Ta2V3Co in R-3m, neutral V vacancy, 24-atom cell | DFT-r2SCAN | DOS near E_F (about ±0.4 eV): 1.027 states/eV per atom
ordered AlTe0.5Se0.5 in P3m1, trigonal, point defect Ge_{Al} (site 2 of 4), substituted fraction x = 1/16 | PET-OMat-S+D3(BJ) (machine-learned potential) | substitution energy: 1.29 eV
Ti4BaO6 in P4/mmm, tetragonal, point defect Mn_{Ti} (4-fold site), substituted fraction x = 1/12 | DFT-r2SCAN | cell parameter a: 4.001 Å | lattice constant c: 8.177 Å | ⟨d_NN⟩ (dopant site, 4-fold coordination): 1.955 Å | volume change per atom: -1.069 %
Fe2PtPdNi2 in P4/mmm | MACE-MPA-0 (machine-learned potential) | formation energy from the elements: -0.05 eV per atom
AgLa2Sr in P4mm, tetragonal, point defect V_{La}^0 (next to 4 Ag, 8 La and 1 Sr), vs. pure elements, 32 atoms/cell | PET-OMat-S (machine-learned potential) | E_form: 1.13 eV
NiCo2Mo in I-4m2, tetragonal | HSE12s | DOS near E_F (about ±0.2 eV): 0.374 states/eV per atom | spin polarisation near the Fermi level: -1.85 % | maximum local spin moment: 2.413 μ_B
IrRhCo10Ni2 in Pm | SOGGA | calculated E_g: 0.00 eV
Ga2AuRh4Fe in P4/mmm, tetragonal, point defect V_{Au}^0, periodic cell with 32 atoms | DFT-PBEsol | DOS near E_F (about ±0.4 eV): 0.813 states/eV per atom | spin polarisation near the Fermi level: 5.86 % | net spin magnetization integrated over the cell: 16.3 μ_B | maximum local spin moment: 3.105 μ_B
MoIr2 in I41/amd, (001) surface, 17.3 Å film | r2SCAN+SOC | calculated E_g: 0.00 eV
Mo8Ta in I4/mmm, tetragonal | DFT-r2SCAN | formation energy from the elements: -0.06 eV per atom
PdMn3Nb2 in P63/mmc, hexagonal | DFT-PBEsol | DOS near E_F (about ±0.4 eV): 0.985 states/eV per atom
MgC2O4 in P21/c, monoclinic, point defect V_{O}^0 (2-fold site), vs. pure elements, 28 atoms/cell | DFT-r2SCAN | E_form: 5.04 eV